r²SCAN+U+rVV10 predicts that Sn2MnTlCl8 in P-1 has a Tl 6s electron count per atom (filled states) of 2.0, a Tl 6s-band center vs. VBM (occupied states) of -3.17 eV, a Tl 6p electron count per atom (filled states) of 0.7, a Mn 3d electron count per atom (filled states) of 5.1, a Mn 3d-band center vs. VBM (occupied states) of -3.90 eV and a Sn 5s electron count per atom (filled states) of 1.9.
r²SCAN+rVV10 gives TlNa2K3Cl6 in C2/m a K 3p electron count per atom (filled states) of 6.0, a K 3p-band center vs. VBM (occupied states) of -12.03 eV, a Tl 6s electron count per atom (filled states) of 1.9, a Tl 6s-band center vs. VBM (occupied states) of -2.93 eV, a Tl 6p electron count per atom (filled states) of 0.8 and a Cl 3p electron count per atom (filled states) of 5.7.
r²SCAN+rVV10 predicts that BiPb2Tl3Se6 in C2/m has a Bi 6s electron count per atom (filled states) of 1.9, a bismuth 6s band centre (filled states only, Fermi level at zero) of -10.46 eV, a Bi 6p electron count per atom (filled states) of 2.3, a Se 4p electron count per atom (filled states) of 4.5 and a selenium 4p band centre (filled states only, Fermi level at zero) of -2.36 eV.
DFT-r2SCAN gives HoPmO2Te in P21/m a Te 5s electron count per atom (filled states) of 1.7, a Te 5s-band center vs. VBM (occupied states) of -10.34 eV, a Te 5p electron count per atom (filled states) of 4.8 and a Te 5p-band center vs. VBM (occupied states) of -1.79 eV.
r²SCAN+rVV10 gives Ga2PbBr8 in C2/m a Br 4p electron count per atom (filled states) of 5.3 and a Br 4p-band center vs. VBM (occupied states) of -1.52 eV.
DFT-r2SCAN predicts that NbZrLaN3 in P21/m has a La 5d electron count per atom (filled states) of 1.6, a lanthanum 5d band centre (filled states only, Fermi level at zero) of -3.39 eV, a La 4f electron count per atom (filled states) of 0.3, a lanthanum 4f band centre (filled states only, Fermi level at zero) of -2.47 eV, a Zr 4d electron count per atom (filled states) of 2.3 and a zirconium 4d band centre (filled states only, Fermi level at zero) of -3.52 eV.
DFT-r2SCAN predicts that CuNi2Gd2 in Immm has a Cu 3d electron count per atom (filled states) of 9.7 and a copper 3d band centre (filled states only, Fermi level at zero) of -3.15 eV.
r²SCAN+U+rVV10 gives NiCuCs2Cl6 in I4/mmm a Cs 5p electron count per atom (filled states) of 6.0, a Cs 5p-band center vs. VBM (occupied states) of -5.71 eV, a Cu 3d electron count per atom (filled states) of 9.4, a Cu 3d-band center vs. VBM (occupied states) of -3.16 eV, a Ni 3d electron count per atom (filled states) of 8.2 and a Ni 3d-band center vs. VBM (occupied states) of -3.34 eV.